| Compound | Case | Functional | Remark | Result |
|---|---|---|---|---|
| single Na atom adsorbed on monolayer 1T-ZrS2 | - | transition-state theory on r2SCAN+rVV10 | this method missed its lab check on barriers; may depend on the cell and k-mesh | k_hop per path along the easiest direction (T = 25 °C) 1.1e+10 s⁻¹; k_hop per path along the easiest direction (T = 100 °C) 3.3e+10 s⁻¹; k_hop per path along the easiest direction (T = 250 °C) 1.2e+11 s⁻¹ |
| rearranged amorphous Si3N4 with NH2 and NH groups | one impact of a neutral 5 eV Cl atom, incident along the normal, on a line that passes 1.12 Å from N 4.2 Å below the top and 0.41 Å from Si 5.2 Å below the top, slab at 0 K, at the moment of the greatest force on the projectile | r2SCAN+rVV10 on r2SCAN geometries | not checked against measurements; one trajectory, not a mean; a learned potential made the glass | potential energy referenced to the undisturbed surface and a distant projectile 2.23 eV |
| amorphous In-Ga-Zn oxide (In:Ga:Zn = 2:1:3) | O atom (neighbours Ga at 1.82 Å (which has 5 O), In at 2.09 Å (5 O), In at 2.17 Å (5 O)), defect-free, quenched sample 2, 1 eV broadening, energy scale calibrated to ZnO's measured peak | r2SCAN with half a core hole | not checked against measurements; a learned potential made the glass | O K-edge XANES peak height (absolute cross section, peak 1 of 3) 0.84 Mb; oxygen K-edge photoabsorption cross section at peak 2 of 3 0.95 Mb; O K-edge XAS peak height (absolute cross section, 3rd of 3 peaks) 0.74 Mb |
| interstitial H beneath the N-terminated (10-11) surface of ε-TaN | 1.2 H atoms/nm², most stable site up to 2.15 Å deep | BEEF-vdW on rescaled rev-vdW-DF2 geometries | the same calculation in rev-vdW-DF2 missed its lab check on pure metals | reaction energy ΔE for 1/2 H2(g) → absorbed H (ΔE < 0 exothermic) 0.56 eV; energy relative to the adsorbed state H* 1.39 eV |